When intermetallic W3Ga (Pm-3n, cubic) is calculated with PET-OMAD-S (machine-learned potential) (remark: without LO-TO splitting), the top zone-centre optical mode is 242 cm^-1.
We ran PBEsol on K3ScCl6 (potassium scandium chloride) (R-3, rhombohedral) (under uniaxial strain of +2.4% in the [0001] direction, other dimensions fixed) and found that its lowest ω_opt(Γ) (< 0 if imaginary) is 56.99 cm^-1.
We ran HSE06 on AlNiF6 (aluminum nickel fluoride) (R-3, rhombohedral) (fixed CrNiF6 cell) and found that its magnetic moment per atom is 0.38 μ_B/atom.
We ran SCAN on SrGe2Br6 (C2/m, monoclinic) and found that its hole effective mass (harmonic mean over directions) is 1.177 m_e.
We ran HSE06 on YSi2TaO8 (I-4m2, tetragonal) and found that its calculated Eg (direct) is 5.272 eV and its hole effective mass (harmonic mean over directions) is 2.405 m_e.
When ordered Mg0.5Zn0.5Te (R3m, rhombohedral) is calculated with MS0, the mean atomic volume is 31.1 Å3/atom.
We ran PBEsol on Be4ZnSe5 (beryllium zinc selenide) (I-4m2, tetragonal) and found that its electron effective mass m* is 0.40 m_e.
We ran PBEsol on BaLaZnNbO6 (P1, triclinic) and found that its lattice parameter along the a axis is 5.663 angstrom, its length of lattice vector b is 5.665 angstrom, its lattice parameter c is 5.684 angstrom, its crystallographic density Dx is 6.764 g/cm³ and its ⟨dNN⟩ is 2.098 angstrom.
When intermetallic CdHfZn (I4mm, tetragonal) is calculated with OFR2, the calculated E_gap is 0.00 eV.
We ran LAK on SnPb3Ge4Si4 (P1, triclinic) (remark: doubtful: it includes the strain energy of another functional's geometry) and found that its mixing enthalpy with respect to C2/m SnGeSi and C2/m PbGeSi is 6.229 meV atom⁻¹.
We ran PBEsol on Y3GaInN5 (yttrium gallium indium nitride) (Imm2, orthorhombic) (remark: without LO-TO splitting) and found that its top zone-centre optical mode is 606 cm^-1.
We ran r2SCAN on intermetallic ZrAuCu4 (F-43m, cubic) and found that its λ is 0.568 and its mean free path of electrons at room temperature is 3.472 nm.